Calculated properties

Q: What does DFT-r2SCAN give for Ca2CuO2Cl2 (space group I4/mmm, tetragonal) (temperature: 300 K)?
A: The lattice thermal conductivity is 2.6 W/(m K), the isotopically pure lattice thermal conductivity is 2.7 W/(m K), the lattice thermal conductivity in 100 nm grains is 2.3 W/(m K), the lattice thermal diffusivity is 1.2 mm²/s, the isochoric heat capacity is 2.27 MJ/(m³ K) and the heat capacity weighted anharmonic linewidth percent of frequency is 6.5.

Q: What does DFT-r2SCAN give for the calcium palladium platinum oxide CaPdPt2O6 (space group Cmmm, orthorhombic) (temperature: 600 K)?
A: The lattice thermal conductivity is 19 W/(m K), the isotopically pure lattice thermal conductivity is 20 W/(m K), the lattice thermal conductivity in 100 nm grains is 11 W/(m K), the lattice thermal diffusivity is 6.1 mm²/s, the isochoric heat capacity is 3.21 MJ/(m³ K) and the heat capacity weighted anharmonic linewidth percent of frequency is 1.2.

Task: estimate the r²SCAN+rVV10 result for Ge4SeS3 (space group P-1, triclinic) (temperature: 600 K).
Answer: lattice thermal conductivity 2.0 W/(m K), isotopically pure lattice thermal conductivity 2.0 W/(m K), lattice thermal conductivity in 100 nm grains 1.7 W/(m K), lattice thermal diffusivity 1.1 mm²/s, isochoric heat capacity 1.87 MJ/(m³ K) and heat capacity weighted anharmonic linewidth percent of frequency 3.0

Q: What does DFT-r2SCAN give for the strontium calcium aluminum oxide SrCaAl4O8 (space group Imm2, orthorhombic) (temperature: 600 K)?
A: The lattice thermal conductivity is 2.2 W/(m K), the isotopically pure lattice thermal conductivity is 2.2 W/(m K), the lattice thermal conductivity in 100 nm grains is 2.1 W/(m K), the lattice thermal diffusivity is 0.77 mm²/s, the isochoric heat capacity is 2.91 MJ/(m³ K) and the heat capacity weighted anharmonic linewidth percent of frequency is 5.0.

Task: estimate the r²SCAN+rVV10 result for AgCuCdGeSe4 (space group I-4, tetragonal) (temperature: 300 K).
Answer: lattice thermal conductivity 1.1 W/(m K), isotopically pure lattice thermal conductivity 1.1 W/(m K), lattice thermal conductivity in 100 nm grains 0.79 W/(m K), lattice thermal diffusivity 0.65 mm²/s, isochoric heat capacity 1.63 MJ/(m³ K) and heat capacity weighted anharmonic linewidth percent of frequency 4.8

Q: What does DFT-r2SCAN give for NdAlGe2O7 (space group P21/c) (at 600 K)?
A: The lattice thermal conductivity (a) is 3.0 W/(m K), the lattice thermal conductivity (b) is 3.9 W/(m K) and the lattice thermal conductivity (c) is 2.9 W/(m K).

Task: estimate the DFT-r2SCAN result for Ho(SeO3)Cl (space group Pnma) (at 300 K).
Answer: lattice thermal conductivity (a) 1.2 W/(m K), lattice thermal conductivity (b) 3.6 W/(m K) and lattice thermal conductivity (c) 2.0 W/(m K)

Q: What does DFT-r2SCAN give for the calcium scandium rhodium oxide Ca3ScRhO6 (space group R-3c, rhombohedral) (temperature: 300 K)?
A: The lattice thermal conductivity is 4.9 W/(m K), the isotopically pure lattice thermal conductivity is 4.9 W/(m K), the lattice thermal conductivity in 100 nm grains is 4.1 W/(m K), the lattice thermal diffusivity is 1.8 mm²/s, the isochoric heat capacity is 2.73 MJ/(m³ K) and the heat capacity weighted anharmonic linewidth percent of frequency is 2.2.